Compound; Symmetry; System; Theory; Remark; Configurational energy relative to the ordered Cm structure containing 71% unlike pairs [meV atom⁻¹]
InHgAgTe3; #8; Cm order with 57% unlike pairs; r2SCAN; -; 11.62
GaCuBeSe3; #8; Cm order with 57% unlike pairs; optB86b-vdW; doubtful: it includes the strain energy of another functional's geometry; 30.85
GaZnCuSe3; #9; -; HSE06; doubtful: it includes the strain energy of another functional's geometry; -1.884
CuGeSiP3; #9; -; HSE06; doubtful: it includes the strain energy of another functional's geometry; -4.588
AlAgMgSe3; #8; Cm order with 57% unlike pairs; HSE06; -; 67.36
AlZnAgSe3; #9; -; GAM; doubtful: it includes the strain energy of another functional's geometry; -3.092